* β polymorph of Si3N4 with 6.0 OH and 6.0 NH per nm² on its (0001) facet, recoil ejection of H from the surface, H atom 0.69 Å below the topmost atom, with 1 H-N bond to the surface, 5.403 eV recoil along the outward surface normal, 1.50 nm² cell, 0 K, single trajectory: r²SCAN molecular dynamics PE gain (t = 1.77 fs) 1.64 eV, PE gain (t = 4.14 fs) 3.74 eV, PE gain (t = 8.88 fs) 4.80 eV, PE gain (t = 15.84 fs) 4.89 eV, PE gain (t = 24.07 fs) 4.87 eV, PE gain (t = 31.26 fs) 4.91 eV
* fluorinated monoclinic HfO2(-111) surface with 18.3 F atoms per nm², one impact of a neutral 50 eV Ar atom, incidence at 75° to the normal, projectile path 0.66 Å from F raised 1.8 Å above the top and 1.29 Å from F raised 1.0 Å above the top, 0 K slab, depths from the highest atom of the host, negative above it: r²SCAN molecular dynamics (remark: one trajectory, not a mean) PE gain (t = 26 fs) 0.12 eV, PE gain (t = 30.1 fs) 0.22 eV, PE gain (t = 46.9 fs) 1.67 eV, PE gain (t = 54.7 fs) 10.91 eV, PE gain (t = 61.7 fs) 4.02 eV, PE gain (t = 77.5 fs) 6.19 eV
* rearranged form of amorphous Al2O3 with F, then modified (O replaced by 2 F: 0.9 per nm²), recoil ejection of AlF2 from the surface, AlF2 launched as a whole with 15.64 eV along the outward normal, its Al having 2 bonds to surface O and lying 1.32 Å below the outermost atom, 1.11 nm² surface cell, T = 0 K, single trajectory: r²SCAN molecular dynamics (remark: a learned potential made the glass) PE gain (t = 67.79 fs) 9.16 eV, PE gain (t = 86.89 fs) 9.82 eV, PE gain (t = 113.53 fs) 10.48 eV
* surface obtained by adding 7.2 Cl atoms per nm² to bare Mo(110), recoil ejection of MoCl2 from the surface, outward normal recoil on the MoCl2 moiety as a whole, bridging ligands shared with neighbours included, surface coordination 10 Mo-Mo/4 Cl-Mo, Mo 1.90 Å down from the highest atom, 0.84 nm² surface cell, 0 K, 9.827 eV, one trajectory: r²SCAN molecular dynamics PE gain (t = 16.03 fs) 1.47 eV, PE gain (t = 32.97 fs) 3.30 eV, PE gain (t = 54.46 fs) 4.64 eV, PE gain (t = 79.67 fs) 6.04 eV, PE gain (t = 105.93 fs) 6.95 eV, PE gain (t = 146.12 fs) 7.81 eV
* TiN(111), with a full layer of O in the places of the next N, one impact of a neutral 25 eV Ar atom, normal incidence, impact parameter 0.46 Å to O (0.9 Å above the top) and 1.34 Å to Ti (at the top), slab at 0 K, depths below the host's highest atom, negative above it: r²SCAN molecular dynamics (remark: one trajectory, not a mean) PE gain (t = 210.9 fs) 8.50 eV, PE gain (t = 253 fs) 9.02 eV
* surface obtained by adding 13.7 H atoms per nm² to bare Cu(111), recoil ejection of CuH from the surface, outward normal recoil on the CuH moiety as a whole, bridging ligands shared with neighbours included, surface coordination 9 Cu-Cu/2 Cu-H/2 H-Cu, Cu 0.79 Å down from the highest atom, 0.66 nm² surface cell, 0 K, 5.716 eV, one trajectory: r²SCAN molecular dynamics PE gain (t = 13.95 fs) 0.29 eV, PE gain (t = 26.97 fs) 0.90 eV, PE gain (t = 40.17 fs) 1.69 eV, PE gain (t = 55.57 fs) 2.67 eV, PE gain (t = 73.17 fs) 3.74 eV, PE gain (t = 99.57 fs) 4.68 eV
* surface obtained by adding 7.1 H atoms per nm² to bare W(110), recoil ejection of WH from the surface, outward normal recoil on the WH moiety as a whole, bridging ligands shared with neighbours included, surface coordination 10 W-W/2 W-H/2 H-W, W 1.07 Å down from the highest atom, 0.85 nm² surface cell, 0 K, 11.43 eV, one trajectory: r²SCAN molecular dynamics PE gain (t = 167.08 fs) 9.87 eV, PE gain (t = 215.22 fs) 9.93 eV, PE gain (t = 267.94 fs) 10.06 eV
* bare Ge(100), with buckled dimers (p(2×2)), one impact of a neutral 15 eV Ar atom, incident along the normal, aimed at a point 0.1 Å from the middle of the widest gap between the top atoms, on a line that passes 1.88 Å from Ge 1.6 Å below the top and 0.26 Å from Ge 3.0 Å below the top, slab at 0 K, depths below the host's highest atom, negative above it: r²SCAN molecular dynamics (remark: one trajectory, not a mean) PE gain (t = 1.3 fs) -0.03 eV, PE gain (t = 8.9 fs) 0.00 eV, PE gain (t = 16.6 fs) 0.18 eV, PE gain (t = 24.3 fs) 0.90 eV, PE gain (t = 32.4 fs) 3.18 eV, PE gain (t = 41.9 fs) 8.30 eV